{"formula": "NbMo", "sg": "Fd-3m", "xc": "PET-OMat-S (machine-learned potential)", "formation energy per atom [eV atom⁻¹]": -0.06}
{"formula": "rhombohedral La2S3", "sg": "R-3c, no. 167", "xc": "PBEsol", "formation energy per atom [eV atom⁻¹]": -2.13, "expt.": "La2S3 (phase not stated): formation enthalpy -296 kcal/mol (298 K)"}